Q: What does DFT (r2SCAN) give for Y3ScPt4Bi4 (space group P-43m)?
A: The formation energy from the elements is -1.1 eV per atom.

Task: estimate the revPBE result for orthorhombic copper diselenide(100) (12.7 Å thick).
Answer: electron work function 4.8 eV

Task: estimate the MACE-MPA-0 (machine-learned potential) result for N substituting for C in rhombohedral graphite (C) (space group R-3m) (1 in 32) (remark: doubtful: it includes the strain energy of another functional's geometry).
Answer: substitutional energy 0.8 eV

Q: What does DFT (PBEsol) give for Sb(i)^{0} in NiSbSe4 (space group P2/m) (simulation box of 24 atoms)?
A: The max. displacement of host atoms is 2.607 Å.